- Ag3Te (space group P63/mmc), (10-11) surface, 10.6 Å film: OFR2 (remark: doubtful: it includes the strain energy of another functional's geometry) surface energy σ 0.24 J/m^2
- CdHgZn2Te4 (space group Cm), (010) surface, 4.4 Å film: DFT-r2SCAN surface energy σ 0.18 J/m^2
- Ti2VMo2 (space group R-3m), (0001) surface, 4.5 Å film: MACE-MPA-0 (machine-learned potential) surface energy σ 2.06 J/m^2
- AgSn4Se5(110) (space group I4/m), 13.0 Å thick film: DFT-HSE06 (remark: doubtful: it includes the strain energy of another functional's geometry) surface energy σ 0.23 J/m^2